Computed values

Compound, Space group, System, Theory, Remark, Result
rhombohedral Na2Li2CaBi2, "R-3m, #166", "Si incorporated on the Bi sublattice (SiBi), sublattice concentration 1/8", rev-vdW-DF2, doubtful: it includes the strain energy of another functional's geometry, energy of substitution 1.83 eV
Ta2InSe2S2, Cm, "neutral Se vacancy, 35-atom cell, from the pure elements", vdW-DF-C09, doubtful: it includes the strain energy of another functional's geometry, formation enthalpy 3.63 eV
rhombohedral MgCdZn5O7, "R3m, #160", "neutral Cu interstitial (Cu(i)), supercell size: 42 atoms", r2SCAN meta-GGA, -, maximum atomic displacement in the host lattice 0.467 Å
IrRhZnSn, F-43m, "(110) surface, 6.6 Å film", r2SCAN+SOC, -, work function 4.81 eV